Crystal	System	Functional	Remark	Quadrupole interaction constant C_Q of the ⁷¹Ga nucleus [MHz]
amorphous InGaZnO₄ cooled from the melt at 3 K/ps	Ga atom (bonded to 4 O; 3.50 Å from the defect) at an O vacancy (charge 0; the missing O was bonded to 1 In, 1 Ga and 1 Zn; nearest metals Ga at 1.5 Å, Zn at 1.8 Å, In at 1.8 Å, In at 3.4 Å and Zn at 3.4 Å)	HSE06 on r2SCAN geometries	such values missed their lab check; a learned potential made the glass	15.9
amorphous oxide with a metal composition of In:Ga:Zn = 1:3:2	Ga atom (bonded to 4 O at 1.87 to 1.96 Å), defect-free, quenched sample 2	r2SCAN with semicore states	such values missed their lab check; a learned potential made the glass; the sign means little, as η is near 1	-17.3